Computed values

Cl2N2NbSb in No. 160, atomically thin sheet, 1 monolayer; SCAN (remark: doubtful); workfunction 6.4 eV
NiAuSn8 in C222, (010) surface, 5.8 Å film; DFT (LDA); workfunction 4.3 eV